* Ti2AlC (P63/mmc), W diffusion by exchange with a vacancy, starting from W_Al + V_Al, lowest-energy pair with W moved to the Ti site: PBEsol on r2SCAN geometries (remark: not checked against measurements; the host rearranges differently round the pair and the lone vacancy) solute–vacancy binding enthalpy at 0 K (positive when the pair is bound) 0.63 eV